Calculated properties

Task: estimate the r²SCAN molecular dynamics result for the recoil ejection of Al from the surface of clean Al(100) (kick 25° from the outward normal at a random open azimuth to the Al atom, which has 8 Al-Al bonds to the surface and is outermost, 1.27 nm² cell at 0 K, one trajectory after a recoil of 5.666 eV).
Answer: strongest attractive force pulling the aluminum atom back towards the surface 1.20 eV/Å, upward shift of the aluminum atom where the force is largest 2.79 angstrom, trajectory angle to the surface normal upon detachment of the aluminum 62 deg, parallel kinetic energy E∥ of Al on clearing the surface 1.25 eV, kinetic energy in the slab upon escape of the aluminum atom 0.08 eV and max atomic displacement (slab atoms, at the time of Al escape) 0.34 angstrom